Simulation summary

- In₃GaAlAsSb₄ (space group #6): PET-OMat-S+D3(BJ) (machine-learned potential) highest zone-centre vibration of the computed cell 347.9 cm⁻¹, energy of mixing from In4AlAsSb4 and Ga4AlAsSb4 in the R3m structure 13.47 meV/atom
- Cu₃SbTe₃Se (space group #8): PET-OMAD-S (machine-learned potential) transverse speed of sound in a polycrystal 1.667 km/s, elastic Debye temperature 188.8 K
- Hf₆TiN₇ (space group #166), zirconium incorporated on the hafnium sublattice (site 1 of 3), doped with 16.7% zirconium: MS-B86bl density of states within about 0.4 eV of the Fermi level 0.318 states/eV per atom
- ZrOsAs (space group P31m), neutral Zr-on-Os antisite, 27-atom cell, from the pure elements: r²SCAN formation energy 0.08 eV
- NiAu₄Ag (space group #123), (110)-oriented surface, 8.1-Å-thick slab: GGA-PBEsol surface energy 1.36 J/m2
- CrRh₂Ni₅ (space group #55), neutral rhodium antisite on the nickel site (site 1 of 3), cell size N_atoms = 32: HSEsol density of states within about 0.4 eV of the Fermi level 0.803 states/eV per atom
- CsBiO2 (space group C2/c), Pb substituting for Bi, 1 in 8: r2SCAN+rVV10 calculated widest gap near the Fermi level 2.070 eV, calculated gap between filled and empty levels 0.518 eV
- LaYGeSe (space group R3m), (11-20) surface, 8.4 Å film: HSE12s (remark: doubtful: the gap is so narrow that the bands may be crossed or inverted) calculated smallest direct gap 0.265 eV
- YMn2Si (space group R3m), neutral Mn vacancy (site 1 of 2), 32-atom cell: r²SCAN density of states within about 0.4 eV of the Fermi level 0.691 states/eV per atom
- Li7VN4 (space group P42/nmc), neutral N-on-Li antisite (next to 4 Li, 4 N and 2 V), 48-atom cell: GGA-PBEsol mean outward shift of the defect site's first shell of neighbours 0.046 Å, largest shift of a host atom 0.543 Å
- TaWReS6, sheet: r²SCAN ionization potential 5.86 eV
- Hf₃Ti₄TaN₈ (space group #166): r²SCAN lattice constant a 6.202 Å, lattice constant c 15.08 Å
- WCo (space group #166): r²SCAN volume 13.7 Å³/atom
- IrF₃ (space group #167), (10-10)-oriented surface, 5.7-Å-thick slab: HSE calculated band gap 1.61 eV
- Hf₃PtCu₂Zn₃ (space group #189), (10-10)-oriented surface, 17.7-Å-thick slab: HSE (remark: doubtful: it includes the strain energy of another functional's geometry) surface energy 2.12 J/m2
- GeNb₂SiSb₂ (space group #115), neutral germanium self-interstitial, relative to the pure elements, supercell of 24 atoms: optB86b-vdW (remark: doubtful: it includes the strain energy of another functional's geometry) formation energy 5.22 eV
- NbW₃S₆Se₂ (space group #187): LDA density of states within about 0.4 eV of the Fermi level 0.232 states/eV per atom
- NbNi7 (space group P-6m2), Au substituting for Ni (site 3 of 3), 1 in 21: TM (remark: doubtful: it includes the strain energy of another functional's geometry) substitution energy 0.53 eV
- NdCo₂As₂ (space group #139): PBEsol+DMFT largest lasting moment of a d shell in the paramagnet 0.453 μB, largest instantaneous moment of a d shell 1.423 μB, mass enhancement of the quasiparticles 1.828
- CsK4H5 (space group C2/m), (110) surface, 11.5 Å film: r²SCAN surface energy 0.32 J/m2
- NiAu₄ (space group #87): mBEEF density of states within about 0.2 eV of the Fermi level 0.491 states/eV per atom
- A15 Nb₃Sn (space group #223), palladium incorporated on the niobium sublattice, substituted fraction x = 1/24: HSE density of states within about 0.4 eV of the Fermi level 0.727 states/eV per atom
- Sr2NbN3 (space group C2/c), Hf substituting for Nb, 1 in 4: GGA-PBEsol substitution energy 1.24 eV
- rhombohedral LaGaO₃ (space group #167), vanadium incorporated on the gallium sublattice, substituted fraction x = 1/8: r²SCAN net spin moment of the cell 2 μB, largest spin moment on one atom 1.592 μB